Calculated properties

Na3SrNb4O12(01-12) surface in R-3c | r²SCAN | surface energy per unit area 1.29 J/m2
Zr3C2Po in P6_3/mmc | r²SCAN | enthalpy of formation -0.87 eV atom⁻¹